AlN glass, reaction Al-N + HBr → Al-Br + H-N of one molecule with one Al-N bond, at one 1.86 Å bond picked for a low transition state, with the attacked Al bonded to 4 N, and the leaving N to 4 Al at angles of 86°, 107° and 162° to the bond, in the product by r2SCAN+rVV10 (remark: a learned potential made the glass; other bonds change too; the molecule falls apart with no barrier; the attacked bond doesn't fully break) -> leaving-group distance d(Al–N_lg) at the attacked Al 2.03 Å, distance from the molecule-derived Br to the attacked Al site 2.57 Å, distance between the Br of the molecule and the transferred H 2.28 Å, N(leaving)–H(transferred) distance 1.04 Å
In-Zn-O in the amorphous phase (In:Zn at. ratio 1:2), In atom (bonded to 5 O; 3.86 Å from the defect) at an O vacancy (charge 0; the missing O was bonded to 2 In and 2 Zn; nearest metals In at 2.0 Å, Zn at 2.0 Å, Zn at 2.1 Å, In at 2.4 Å and Zn at 3.4 Å) by r²SCAN (remark: not checked against measurements; a learned potential made the glass; it may ionize in a larger cell; with the core hole its sign may differ) -> initial-state In 1s core-level shift (CLS) from the mean In binding energy in the defect-free film 0.16 eV, initial-state chemical shift of the In 1s XPS binding energy from the same atom's defect-free value 0.01 eV
SrAg4Sb2 (R-3m), r2SCAN-optimized geometry by PBEsol + Boltzmann transport with a constant relaxation time (remark: the same calculation in r2SCAN missed its lab check on Hall coefficients for a constant mean free path; the mean Hall coefficient's sign depends on the scattering that is assumed) -> ordinary Hall coefficient for B ∥ a and ω_cτ ≪ 1 at 295 K (R_H < 0 for electrons) -15.9 ×10⁻¹⁰ m³/C, ordinary weak-field Hall coefficient at 295 K with the field along the c axis (negative for electron-like carriers) 24.3 ×10⁻¹⁰ m³/C, ordinary R_H at 295 K (low-field limit, directional average, negative if electron-like) -2.52 ×10⁻¹⁰ m³/C
hydrogenated amorphous silicon carbide (a-SiC:H, 42 at.% H, Si40C44H60 cell), reaction Si-Si + NH3 → Si-NH2 + H-Si of one molecule with one Si-Si bond, at one 2.39 Å bond picked for a low product, with the attacked Si bonded to 1 H, 2 C and 1 Si, and the leaving Si to 2 C and 2 Si at angles of 95°, 115° and 130° to the bond, in the product by r2SCAN+rVV10 (remark: the glass is a bond-switching model) -> Si(attacked)–Si(leaving) distance 3.41 Å, distance from the molecule-derived N to the attacked Si site 1.71 Å, distance between the N of the molecule and the transferred H 3.04 Å, Si(leaving)–H(transferred) distance 1.48 Å
gaseous SnOBr, name: bromooxotin by ωB97M-V without VV10//ωB97X-D3(BJ) -> permanent dipole moment 3.17 D
Zr atom adsorbed on the Al/Zr-terminated (110) surface of L1_2 Zr3Al, unreconstructed surface, lowest-energy termination by RPBE (remark: the same calculation in r2SCAN missed its lab check on pure metals' adatoms; its lowest form is Zr on Al's site plus Al adatom; this ideal face wouldn't be stable in equilibrium) -> diffusion barrier across [001] measured from the lowest-energy metastable state on the pathway 0.55 eV
interstitial F at the (112)[1-10] symmetric tilt grain boundary in C11b MoSi2, 1.22 solute atoms per nm² by PBEsol + Landauer transport (remark: the same calculation in r2SCAN missed its lab check on pure metals' clean boundaries; may not be converged; sensitive to the cell, as the crystal has few channels) -> change in specific resistance relative to the clean grain boundary -5.5 fΩ m², ASR (area-specific resistance) 8.13 fΩ m², average probability of electron reflection 54.0 %, G/A (Landauer) 0.06640 ×10¹⁵ S/m²
gaseous AlBr3(OMe2)⁺, doublet, cation of: tribromo(dimethyl ether)aluminium by ωB97X-D3(BJ) -> Hirshfeld atomic charge of Al 0.44 e, algebraically smallest Hirshfeld charge of an individual bromine atom -0.08 e, highest q_Hirshfeld among the Br atoms 0.10 e, Hirshfeld charge on the dimethyl ether ligand 0.44 e, Hirshfeld spin on Al 0.01, lowest Hirshfeld spin population among the bromine atoms 0.00
ZnInGaO4 (R3m), phosphorus-for-indium substitution, ordered cell, defect charge +2, defect density 1e20 cm⁻³, relaxation time approximation at 300 K, scattering by free carriers not included by HSE06 (partly with r2SCAN force constants) + T-matrix and Boltzmann transport (remark: the same calculation in r2SCAN missed its lab check on dopants that give free carriers; the defect's scattering is probably a little low; the real, disordered material conducts heat much less well) -> frequency below which phonons contribute 50% of κ_L 1.4 THz, MFP at the 50% point of the phonon thermal conductivity accumulation function 230 nm
reaction Ni(dmap)2* + H* → Ni(dmap)* + Hdmap* on Si-terminated NiSi2(111), Hdmap: 1-dimethylamino-2-propanol, dmap: 1-dimethylamino-2-propoxide by r2SCAN+rVV10//rev-vdW-DF2 (remark: this method puts whole depositions too far uphill) -> reaction energy with each species adsorbed separately -2.30 eV
bare C54-TiSi2(001), Sn atom (in C2H6NSn; bonded to N, and to Si of the surface) of reacted Sn(NMe2)4 (split into C2H6NSn (on Si and Ti), 2 × C2H6N (on Ti) and C2H6N (on Si)), coverage 0.64 per nm² by PBEsol ΔSCF on r2SCAN+rVV10 geometries (remark: not checked against measurements; the thin slab distorts; the surface is metastable, as it has a lower form; other products may be lower) -> core-level Sn 3d5/2 binding-energy shift (relative to Sn bonded to 4 N in gaseous Sn(NMe2)4, after adding the adsorbate-free surface's work function) -2.09 eV
O outdiffusion at θ-CuAl2(001) (Al termination), 7 O* per cell, areal density 9.6 nm⁻², weakest-binding O emerging from its minimum-energy site ≤ 2.15 Å deep to its minimum-energy surface site, other O* staying adsorbed by RPBE + harmonic transition-state theory on rescaled rev-vdW-DF2 geometries and vibrations (remark: not checked against measurements; the layer reconstructs the surface, and other reconstructions may be lower; a host atom moved far off its site; a whole plane shifted sideways, so it may depend on the slab's size) -> log₁₀[k(200 °C)/s⁻¹] 5.1, log₁₀[k(300 °C)/s⁻¹] 6.5, log₁₀[k(400 °C)/s⁻¹] 7.5
gas-phase reaction Al(CH3CH(CH2)CH3)F2 → Al(CH3CHCH2)F2 + CH3 by ωB97M(2)//PBE0-D3(BJ) (remark: not checked against measurements) -> heat of reaction, ΔH, at 298 K 346.7 kJ/mol
interstitial hydrogen near the interface of SiO2 with Si0.5Ge0.5(001) pseudomorphically strained to Si, 2.1 Å deep in Si0.5Ge0.5 from interface 1, bonded to 2 Si in the +1 charge state and to 1 Si in the -1 state by HSE (remark: one site in one model; this method missed its lab check) -> A_iso(29Si) of the atom with the highest spin population, q = 0 -665.2 MHz
Ir (Fm-3m), open ledge with line direction [11-2] on the (111)-oriented surface, non-reconstructed (354) vicinal slab, 1 ML step height, 10.8 Å terrace width by GGA-PBEsol (remark: such dipoles came out smaller than the few measured ones) -> step dipole moment per repeat unit (positive when it reduces the work function) 0.384 D
Ru(0001), with a quarter layer of O in hcp hollows (2×2), C atom (in C7H9; bonded to H and 2 C, and to Ru of the surface; C-C 1.43 to 1.45 Å, C-surface Ru 2.23 Å; one of 3 alike) of the adsorbed product of the step Ru(EtCp)2 → Ru(EtCp)* + EtCp*, coverage 0.99 per nm² by r2SCAN ΔSCF on r2SCAN+rVV10 geometries (remark: its lab check passed, but had no case like this; the product may have lower forms) -> carbon 1s electron binding energy below the Fermi level after calibration against a single experimental peak 284.08 eV